DD-PBE0 on HSE06 geometries predicts that the complex formed by C at a substitutional site and the vacancy in diamond cubic Si (charge -1, spin 1/2, about Cs symmetry, nucleus: Si with 4 Si at 2.35 to 2.36 Å, 5.88 Å from the atom with the most spin) (remark: the isotropic part lacks core polarization) has a ²⁹Si isotropic hyperfine coupling constant of -13.3 MHz and a ²⁹Si anisotropic hyperfine parameter b (with A∥ = a + 2b) of -1.94 MHz.

DD-PBE0 on HSE06 geometries predicts that O on C's site next to a vacancy of Si in 4H-SiC [P63mc] (4H polytype, charge 0, spin 1, on the hexagonal site of C and the quasi-cubic site of Si, about Cs symmetry, nucleus: Si with 4 C at 1.82 to 1.90 Å, 1.82 Å from the atom with the most spin, mean of 2 alike, the lower in isotropic coupling's size of 2 such) (remark: the isotropic part lacks core polarization) has a ²⁹Si isotropic hyperfine coupling constant of 10.9 MHz and a ²⁹Si anisotropic hyperfine parameter b (with A∥ = a + 2b) of -0.40 MHz.

DD-PBE0 on HSE06 geometries gives the complex formed by Ge replacing Si and P replacing Si in quartz (SiO2) [No. 154] (charge 0, spin 1/2, about C1 symmetry, nucleus: Si with 4 O at 1.60 to 1.62 Å, 3.19 Å from the atom with the most spin) (remark: this charge is never the stable one; the isotropic part lacks core polarization) a ²⁹Si isotropic hyperfine coupling constant of -28.6 MHz and a ²⁹Si anisotropic hyperfine parameter b (with A∥ = a + 2b) of -1.71 MHz.